DFT results

Tm2CrO6 (space group C2/c); hybrid DFT (HSE06) (remark: 4f levels left out); calculated min. direct gap 3.05 eV
Ta7Y3O22 (space group P321); HSE06, of the electrons alone, at long wavelengths; n 2.050; optical anisotropy Δn 0.007